First-principles data

## YGa2AlN4 [Pm, #6]
GGA-PBEsol results
effective mass of electrons: 0.19 m0

## In3AlN4 [Pm, #6], +3% biaxial strain in the (001) plane, other dimensions held
r²SCAN results
effective mass of electrons: 0.08 m0

## CsBrF [I4/mmm], +1.5% biaxial strain in the (001) plane
rSCAN results
effective mass of electrons: 1.67 m0

## SrCaTi2O6 [I-42m, #121], -1.2% biaxial strain in the (001) plane
BLYP results
remark: doubtful
effective mass of electrons: 0.86 m0

## PbMg4SeTe4 [R3m]
DFT-LDA results
effective mass of electrons: 0.65 m0

## Mg2SiO4 [Fd-3m], -1.6% uniaxial strain along [110]
DFT-LDA results
effective mass of electrons: 0.40 m0

## CdSeMoO6, isolated sheet, +1.5% biaxial strain in its plane
r²SCAN results
remark: doubtful
effective mass of electrons: 3.13 m0

## Cs2TiBr3I3 [R3m, #160]
r²SCAN results
remark: doubtful
effective mass of electrons: 2.18 m0

## KMgYN2 [P-4m2, #115], at 3 GPa
WC results
effective mass of electrons: 0.33 m0

## PbZrO3 [I4/m]
r2SCAN+rVV10 results
effective mass of electrons: 0.41 m0

## Zn6SSe5 [Cm]
optB88-vdW results
effective mass of electrons: 0.10 m0

## YAlO3 [Imma, #74]
PW91 results
effective mass of electrons: 0.80 m0

## W2Se3O, sheet
GGA-PBEsol results
effective mass of electrons: 0.76 m0

## PbCdS2 [P3m1, #156], on the lattice of PbCdSe2
r²SCAN results
effective mass of electrons: 0.36 m0

## InAlPAs [Pmm2], -2% uniaxial strain along [100]
PBEsol+D3(BJ) results
remark: doubtful
effective mass of electrons: 0.29 m0

## K4NaAgCl6 [Cmmm], +2.25% shear strain between [010] and [001]
revPBE+D3(BJ) results
effective mass of electrons: 0.54 m0

## Mg3ZnCd2S3Se3 [Cm, #8], +3% uniaxial strain along [010]
GGA-PBE results
effective mass of electrons: 0.16 m0

## Ca2TiSnO6 [P4/mmm, #123], at 6 GPa
GGA-PBE results
effective mass of electrons: 0.63 m0

## TiSiC2 [P63mc]
optB88-vdW results
effective mass of electrons: 0.70 m0

## β-Ge3N4, +0.75% uniaxial strain along [1-100]
GGA-PBEsol results
effective mass of electrons: 0.25 m0

## In2ScN3 [Cmc21]
GGA-PBE results
effective mass of electrons: 0.37 m0

## LaZrNO2 [Pmma], at 2.5 GPa
revPBE results
effective mass of electrons: 0.51 m0

## W4S5Se3 [P3m1, #156], -1% biaxial strain in the (0001) plane
AM05 results
effective mass of electrons: 0.58 m0

## Al3PAs2 [P3m1, #156]
PBE+D3(BJ) results
effective mass of electrons: 0.32 m0

## 2H-SiC
GGA-PBEsol results
effective mass of electrons: 0.35 m0
observed: SiC (alpha, wurtzite, P63mc): electron mass 0.6 m_e (300 K)

## InAl3Sb2As2 [Amm2, #38]
GGA-PBEsol results
remark: doubtful: the gap is so narrow that the bands may be inverted
effective mass of electrons: 0.07 m0

## Ga2S3 [Cc], on the lattice of Ga2Se3
GGA-PBE results
effective mass of electrons: 0.27 m0

## InGaSc2N4 [R3m, #160], +3% biaxial strain in the (0001) plane, other dimensions held
GGA-PBE results
effective mass of electrons: 0.18 m0

## In2Ga2P3As [R3m], +3% uniaxial strain along [0001]
rSCAN results
effective mass of electrons: 0.06 m0

## SnWO5 [Pm, #6], +5.4% shear strain between [100] and [010]
DFT-LDA results
remark: doubtful: the cells may differ in a second way, such as a distortion that only some of them made, so their differences needn't come from the stated change
effective mass of electrons: 0.51 m0

## rutile HfO2, -0.8% biaxial strain in the (001) plane
DFT-LDA results
effective mass of electrons: 0.74 m0

## Ba2ZrTiO6 [P4/mmm, #123], +2% biaxial strain in the (110) plane, other dimensions held
r²SCAN results
effective mass of electrons: 0.72 m0